Computed values

With HSE06 on r2SCAN+rVV10 geometries, we obtain for Y in place of Hf at the 180° domain wall on (010) in polar orthorhombic (Pca21) HfO2 (with the tetragonal pattern reversed and the polar layers in register, which is locally Pbca, at -2% biaxial strain across the polar axis, charge -1, defect at (0, 0, 0) of the non-polar parent's cell, one defect per 52 Å² of wall) (remark: not checked against measurements; uncorrected for its images' field, which can attract the wall) a binding energy to the wall (positive if they attract) of 0.036 eV and a size of its energy difference between the two domains of 0.001 eV.

Calculations on V_O at the 180° (100) domain wall in orthorhombic Pca2_1 ZrO2 (reversed tetragonal distortion with in-register polar layers, q = 0, site (0.25, 0.25, 0.25) of the nonpolar parent cell, 4-coordinated O site, 51 Å² of wall per defect) with LDA on r2SCAN+rVV10 geometries (remark: not checked against measurements) yield a binding energy to the wall (positive if they attract) of 0.119 eV and a size of its energy difference between the two domains of 0.003 eV.

With LDA on r2SCAN+rVV10 geometries, we obtain for Ce-for-Hf substitution at the (100)-plane 180° ferroelectric domain wall in o-phase (Pca2_1) HfO2 (opposite tetragonal pattern on the two sides of the wall, polar layers matched, in the 0 charge state, at (0, 0, 0) of the non-polar parent cell, 51 Å² wall area per defect) (remark: not checked against measurements) a binding energy to the wall (positive if they attract) of 0.256 eV and a size of its energy difference between the two domains of 0.002 eV.

With HSE06 on r2SCAN+rVV10 geometries, we obtain for Yb in place of Ga at the 180° domain wall on (21-30) in wurtzite GaN (an IDB* with a kink every 2½ cells, whose step moves those kinks, charge 0, one defect per 87 Å² of wall) (remark: not checked against measurements) a binding energy to the wall (positive if they attract) of 0.110 eV and a size of its energy difference between the two domains of 0.000 eV.

With r2SCAN+rVV10, we obtain for a vacancy of O at the 180° domain wall on (11-20) in wurtzite ZnO (the armchair inversion boundary, charge 0, one defect per 116 Å² of wall) (remark: not checked against measurements) a binding energy to the wall (positive if they attract) of 0.097 eV and a size of its energy difference between the two domains of 0.000 eV.

With LDA on r2SCAN+rVV10 geometries, we obtain for Al in place of Zr at the 180° domain wall on (100) in polar orthorhombic (Pca21) ZrO2 (with the tetragonal pattern kept and the polar layers in register, charge -1, defect at (0, 0, 0) of the non-polar parent's cell, one defect per 51 Å² of wall) (remark: not checked against measurements; the fixed cell favours places midway through a step; the wall is held partway through a step, so it depends on the defects' spacing; uncorrected for its images' field, which can attract the wall) a binding energy to the wall (positive if they attract) of 0.205 eV.

With LDA on r2SCAN+rVV10 geometries, we obtain for La-for-Hf substitution at the (010)-plane 180° ferroelectric domain wall in o-phase (Pca2_1) HfO2 (with the tetragonal pattern reversed and the polar layers in register, which is locally Pbca, at +1% biaxial strain across the polar axis, charge -1, defect at (0, 0, 0) of the non-polar parent's cell, one defect per 53 Å² of wall) (remark: not checked against measurements; uncorrected for its images' field, which can attract the wall) a binding energy to the wall (positive if they attract) of 0.076 eV and a size of its energy difference between the two domains of 0.000 eV.